DFT results

According to BEEF-vdW, hexagonal Ti3N (P6_322) has a formation energy of -0.92 eV per atom.
At the hybrid DFT (HSE06) level, Mg2Sc3TiC2Sn2 (Fmmm) shows a formation energy of -0.60 eV per atom.